Task: estimate the r2SCAN result for monoclinic Mo2ZrO8 in C2/m ([001] axis strained by +1.6%, remaining dimensions unchanged).
Answer: hole mass (harmonic mean over directions) 2.269 m_e

Task: estimate the r2SCAN result for rhombohedral MgGeO3 in R3 (-1.2% (0001) biaxial strain) (remark: doubtful).
Answer: hole mass (harmonic mean over directions) 2.586 m_e

Task: estimate the r2SCAN result for rhombohedral SnSi5C6 in R3 (-3% [0001] uniaxial strain).
Answer: hole mass (harmonic mean over directions) 0.705 m_e, energy relative to the unstrained cell 16.36 meV/atom and uniaxial stress, positive in tension -15.70 GPa

Q: What does r²SCAN+D3(BJ) give for monoclinic TlSeS in P21/c?
A: The hole mass (harmonic mean over directions) is 0.478 m_e.

Q: What does rMS-RPBEl give for monoclinic Al3InSTe5 in Cm?
A: The hole mass (harmonic mean over directions) is 0.476 m_e.

Task: estimate the r2SCAN result for tetragonal CsHI2 in I4/mcm (-1.5% [100] uniaxial strain).
Answer: hole mass (harmonic mean over directions) 1.067 m_e, energy relative to the unstrained cell 0.319 meV/atom and uniaxial stress, positive in tension -0.159 GPa

Q: What does r²SCAN+D3(BJ) give for rhombohedral Bi2SrS4 in R-3m?
A: The hole mass (harmonic mean over directions) is 0.914 m_e, the shear modulus (Hill average) is 22.93 GPa, the Young's modulus (Hill average) is 57.19 GPa, the elastic constant C11 is 92.77 GPa and the elastic constant C12 is 26.78 GPa.

Q: What does r2SCAN give for triclinic SiO2 in P1 (remark: doubtful)?
A: The hole mass (harmonic mean over directions) is 4.683 m_e.

Task: estimate the r2SCAN result for monoclinic Y2O3 (at 5 GPa) (remark: doubtful).
Answer: hole mass (harmonic mean over directions) 1.420 m_e

Q: What does PBEsol give for Mg2Cd2Zn3S7 in Cm?
A: The hole mass (harmonic mean over directions) is 0.450 m_e.

Task: estimate the r2SCAN result for Na2ZnSnSe4 in I-42m (at 4 GPa).
Answer: hole mass (harmonic mean over directions) 0.577 m_e

Q: What does vdW-DF-cx give for C3H9BrSn in P21/m (remark: doubtful)?
A: The hole mass (harmonic mean over directions) is 3.008 m_e.

Q: What does r2SCAN give for cubic BaS in Pm-3m (at 1.5 GPa) (remark: doubtful)?
A: The hole mass (harmonic mean over directions) is 0.475 m_e.

Task: estimate the rVV10 result for C22H10Cl4N2 in P-1 (at 4 GPa) (remark: doubtful).
Answer: hole mass (harmonic mean over directions) 1.436 m_e

Q: What does PBEsol give for Ba3Bi2 in R-3c (remark: doubtful)?
A: The hole mass (harmonic mean over directions) is 0.892 m_e.

Task: estimate the LDA result for triclinic C6Al2Cl10N2S4 in P-1 (at 1 GPa).
Answer: hole mass (harmonic mean over directions) 2.623 m_e